When cubic Sc6Al2CN [Fm-3m, no. 225] (uniaxially strained by -2.4% along [111]) is calculated with PET-OMAD-S (machine-learned potential), the strain-induced change in total energy is 6.138 meV atom⁻¹ and the uniaxial stress σ (positive in tension) is -4.795 GPa. We ran MACE-MPA-0 (machine-learned potential) on orthorhombic KBa2BiO5 [Immm, no. 71] ((010) plane strained biaxially by -2%) and found that its strain-induced change in total energy is 7.450 meV atom⁻¹ and its direction-averaged in-plane stress σ_ip (positive for tension) is -3.070 GPa. We ran rev-vdW-DF2 on trigonal elemental selenium [P3121, no. 152] ((11-20) plane strained biaxially by -0.8%) and found that its strain-induced change in total energy is 0.747 meV atom⁻¹ and its direction-averaged in-plane stress σ_ip (positive for tension) is -0.542 GPa. When rhombohedral Pb5Se4Te [R-3m, no. 166] (biaxially strained by +2% in the (0001) plane, cell otherwise fixed) is calculated with r2SCAN meta-GGA, the strain-induced change in total energy is 8.063 meV atom⁻¹ and the direction-averaged in-plane stress σ_ip (positive for tension) is 2.031 GPa. We ran PBEsol+D3(BJ) on spinel dimagnesium silicate (uniaxially strained by -3% along [111]) and found that its strain-induced change in total energy is 8.439 meV atom⁻¹ and its uniaxial stress σ (positive in tension) is -9.518 GPa. We ran PBEsol+D3(BJ) on Rb4ClBr3 [Pm-3m] (-2.4% uniaxial strain along [110]) and found that its strain-induced change in total energy is 0.840 meV atom⁻¹ and its uniaxial stress σ (positive in tension) is -0.300 GPa. When r-boron nitride (uniaxially strained by -1% along [11-20]) is calculated with rev-vdW-DF2, the strain-induced change in total energy is 2.431 meV atom⁻¹ and the uniaxial stress σ (positive in tension) is -8.637 GPa. When monoclinic MoSSe [Cm, no. 8] ((100) plane strained biaxially by +2.25%) is calculated with GFN1-xTB (tight binding) (remark: doubtful: it relaxed to a cell whose proportions differ from the given one's by over 8%), the strain-induced change in total energy is 9.891 meV atom⁻¹ and the direction-averaged in-plane stress σ_ip (positive for tension) is 3.606 GPa. When thortveitite-type lutetium disilicate ((100) plane strained biaxially by -3%) is calculated with r2SCAN meta-GGA, the strain-induced change in total energy is 15.76 meV atom⁻¹ and the direction-averaged in-plane stress σ_ip (positive for tension) is -6.754 GPa. When orthorhombic InGa3As4 [Pmm2, no. 25] (biaxially strained by +1% in the (010) plane, cell otherwise fixed) is calculated with DFT (PBEsol), the strain-induced change in total energy is 2.209 meV atom⁻¹ and the direction-averaged in-plane stress σ_ip (positive for tension) is 1.393 GPa. When rhombohedral Ba2BiNbO6 [R-3, no. 148] ((0001) plane strained biaxially by +2%) is calculated with r²SCAN+D3(BJ)-ATM, the strain-induced change in total energy is 9.190 meV atom⁻¹ and the direction-averaged in-plane stress σ_ip (positive for tension) is 4.663 GPa. When rhombohedral diindium trioxide [R-3, no. 148] (applied [11-20]–[1-100] shear of +0.75%) is calculated with DFT-LDA, the strain-induced change in total energy is 0.177 meV atom⁻¹ and the tangential stress is 0.570 GPa. When orthorhombic gallium(I) chloride [Cmcm, no. 63] (uniaxially strained by +1.6% along [001]) is calculated with PET-OMat-S+D3(BJ) (machine-learned potential) (remark: doubtful: it relaxed to a cell whose proportions differ from the given one's by over 8%), the strain-induced change in total energy is 1.236 meV atom⁻¹ and the uniaxial stress σ (positive in tension) is 0.836 GPa. When MgZnSi2Sb3P [P1] (+0.8% uniaxial strain along [001]) is calculated with r2SCAN meta-GGA, the strain-induced change in total energy is 0.448 meV atom⁻¹ and the uniaxial stress σ (positive in tension) is 0.681 GPa. We ran DFT (PBEsol) on hexagonal Y2CN2O2 [P63/mmc, no. 194] (uniaxially strained by +0.75% along [0001]) and found that its strain-induced change in total energy is 0.453 meV atom⁻¹ and its uniaxial stress σ (positive in tension) is 1.419 GPa. When CaCuTeF [P4/nmm] (+1.5% biaxial strain in the (001) plane, other dimensions held) is calculated with SevenNet-0 (machine-learned potential), the strain-induced change in total energy is 3.219 meV atom⁻¹ and the direction-averaged in-plane stress σ_ip (positive for tension) is 1.703 GPa. We ran PET-OMAD-S (machine-learned potential) on trigonal silver thioaluminate [P3m1, no. 156] ((10-10) plane strained biaxially by -1%) and found that its strain-induced change in total energy is 1.863 meV atom⁻¹ and its direction-averaged in-plane stress σ_ip (positive for tension) is -1.677 GPa. We ran DFT (PBEsol) on alpha-elemental boron ((0001) plane strained biaxially by +2.4%) and found that its strain-induced change in total energy is 13.85 meV atom⁻¹ and its direction-averaged in-plane stress σ_ip (positive for tension) is 12.22 GPa. We ran DFT (PBEsol) on wurtzite boron monophosphide [P63mc, no. 186] ((11-20) plane strained biaxially by +1.5%) and found that its strain-induced change in total energy is 6.521 meV atom⁻¹ and its direction-averaged in-plane stress σ_ip (positive for tension) is 6.503 GPa. We ran MACE-MPA-0 (machine-learned potential) on monoclinic Cu2CdGeSe3Te [Cm, no. 8] (uniaxially strained by +1% along [010], zero transverse strain) and found that its strain-induced change in total energy is 0.619 meV atom⁻¹ and its uniaxial stress σ (positive in tension) is 0.776 GPa. We ran HSE06 hybrid DFT on D022 VPd3 [I4/mmm, no. 139] ((001) plane strained biaxially by -2%) and found that its strain-induced change in total energy is 8.988 meV atom⁻¹. We ran PET-MAD-S 1.6 (machine-learned potential) on tetragonal CsRbGeCl4 [I4mm, no. 107] (uniaxially strained by +1% along [110]) and found that its strain-induced change in total energy is 0.221 meV atom⁻¹ and its uniaxial stress σ (positive in tension) is 0.215 GPa. When α-As2Te3 [C2/m] (-3% uniaxial strain along [001]) is calculated with SevenNet-l3i5+D3(BJ) (machine-learned potential), the strain-induced change in total energy is 1.152 meV atom⁻¹ and the uniaxial stress σ (positive in tension) is -0.443 GPa. When Be4SO3 [Amm2] (+2% biaxial strain in the (001) plane) is calculated with r2SCAN meta-GGA, the strain-induced change in total energy is 7.347 meV atom⁻¹ and the direction-averaged in-plane stress σ_ip (positive for tension) is 6.426 GPa. When orthorhombic Pb2SnS3 [Immm, no. 71] ((010) plane strained biaxially by +1%) is calculated with r2SCAN meta-GGA, the strain-induced change in total energy is 2.388 meV atom⁻¹ and the direction-averaged in-plane stress σ_ip (positive for tension) is 1.432 GPa. We ran r2SCAN meta-GGA on rhombohedral SrCaO2 [R-3m, no. 166] ((11-20) plane strained biaxially by -3%) and found that its strain-induced change in total energy is 20.39 meV atom⁻¹ and its direction-averaged in-plane stress σ_ip (positive for tension) is -7.056 GPa. When In3GaSe2S2 [R3m] (+2% biaxial strain in the (0001) plane, other dimensions held) is calculated with rVV10, the strain-induced change in total energy is 6.170 meV atom⁻¹ and the direction-averaged in-plane stress σ_ip (positive for tension) is 1.710 GPa. When rhombohedral GeBi2Te4 [R-3m, no. 166] (uniaxially strained by -0.75% along [1-100]) is calculated with rVV10, the strain-induced change in total energy is 0.305 meV atom⁻¹ and the uniaxial stress σ (positive in tension) is -0.382 GPa. We ran PET-OMat-S (machine-learned potential) on rock salt magnesium monoxide (biaxially strained by +3.6% in the (110) plane, cell otherwise fixed) and found that its strain-induced change in total energy is 27.73 meV atom⁻¹ and its direction-averaged in-plane stress σ_ip (positive for tension) is 11.89 GPa. When Hg4ZnSe2Te3 [Imm2] (+1.5% shear strain between [001] and [010]) is calculated with r2SCAN meta-GGA, the strain-induced change in total energy is 0.464 meV atom⁻¹ and the tangential stress is 0.314 GPa. We ran DFT (PBEsol) on monoclinic Ca4PCl5 [C2/m, no. 12] (uniaxially strained by -2% along [100]) and found that its strain-induced change in total energy is 2.338 meV atom⁻¹ and its uniaxial stress σ (positive in tension) is -1.427 GPa. When tetragonal ScInAl2N4 [P-4m2, no. 115] (biaxially strained by +2.4% in the (001) plane, cell otherwise fixed) is calculated with SCAN, the strain-induced change in total energy is 15.50 meV atom⁻¹ and the direction-averaged in-plane stress σ_ip (positive for tension) is 8.139 GPa.